r2SCAN+rVV10 run on thiospinel magnesium thiochromite finished: volume = 18.7 Å³/atom
DFT-r2SCAN run on monoclinic ZnCo₂O₅ [C2/m] finished: density = 5.45 g/cm³, energy above competing phases = 170 meV/atom, cohesive energy = 4.29 eV/atom
DFT-r2SCAN run on Pd3PtCu6 [P21/m] finished: net moment = 0.00 μB/atom
DFT-r2SCAN run on YMgAu [P-62m] finished: energy of formation = -0.74 eV/atom
PBEsol+DMFT at 600 K with a fixed double counting run on inverse Heusler CoFe₂Ge, double counting: fixed, bands: pbesol, kelvin: 600 finished: magnetic ions' share of the states at the poorer edge of the gap by DMFT, taken as 0 if there is no gap or a wide band sets it = 0.00 %
HSE06+D3 run on monoclinic KBC₂NH₉ [P2₁/c] finished: theoretical band gap = 5.03 eV
G0W0 with spin-orbit coupling run on monoclinic AlGa₂InO₆ [C2/c] finished: theoretical band gap = 4.61 eV
r2SCAN+U run on orthorhombic VCu₃O₆ [Cmc2₁] finished: largest atomic moment = 0.70 μB, magnetisation = 0.00 T, lead of parallel spins over the best other order = -1 meV per magnetic atom
r2SCAN+U run on triclinic Ti₂ZrO₆ [P1], (011) facet finished: surface energy = 1.23 J/m2
DFT-r2SCAN run on trigonal Zr₂Hf₂O [P3̄m1] finished: net moment = 0.00 μB/atom
the RPA on a reaction (on r2SCAN's orbitals) run on Rb2TeSe4 [C2/m] finished: energy to give off solid Se by the RPA = 0.11 eV per Se atom
DFT-HSE06 run on monoclinic Be₂MgSe₃ [Cc] finished: theoretical least direct gap = 3.83 eV